According to WC, CsSnI2Br perovskite (space group P4/mmm, tetragonal) (remark: doubtful: it includes the strain energy of another functional's geometry) has a structural energy difference relative to the Pmmm form of -25.79 meV per atom.
At the SevenNet-l3i5 (machine-learned potential) level, KAgO2 (space group C2/c, monoclinic) shows a structural energy difference relative to the Pmmm form of -4.93 meV per atom.
According to HISS+SOC, Hf2ZnAl (space group Amm2, orthorhombic) (remark: doubtful: it includes the strain energy of another functional's geometry) has a structural energy difference relative to the Pmmm form of -101.5 meV per atom.